BO adsorbed on Mo(321) | rev-vdW-DF2 (remark: this method missed its lab check) | ΔE_form with BH3, H2O and H2 gases as the energy reference -3.21 eV